Calculated properties

r²SCAN predicts that V2RhGe [P21/m] has a local magnetic moment on Rh of 0.08 μ_B. r²SCAN gives Sc8C4O [R-3m, #166] an imaginary part of the dielectric constant due to interband transitions at 0.5 eV of 19, an imaginary part of the dielectric constant due to interband transitions at 0.75 eV of 19, an imaginary part of the dielectric constant due to interband transitions at 1 eV of 13, an imaginary part of the dielectric constant due to interband transitions at 1.25 eV of 9.9, an imaginary part of the dielectric constant due to interband transitions at 1.5 eV of 12 and an imaginary part of the dielectric constant due to interband transitions at 2 eV of 12.